Task: estimate the SCAN result for GaV$_{4}$O$_{8}$ [F$\bar{4}$3m].
Answer: D(E) averaged from about 0.4 eV below to about 0.4 eV above E$_{F}$ 0.587 states/eV per atom

Task: estimate the DFT-PBEsol result for Ni$_{4}$ZrAs$_{2}$ [P4$_{2}$/mnm] ((001) plane strained biaxially by +2%).
Answer: D(E) averaged from about 0.4 eV below to about 0.4 eV above E$_{F}$ 0.751 states/eV per atom, energy relative to the unstrained structure 7.625 meV atom⁻¹ and ⟨σ$_{∥}$⟩ (tension positive) 4.625 GPa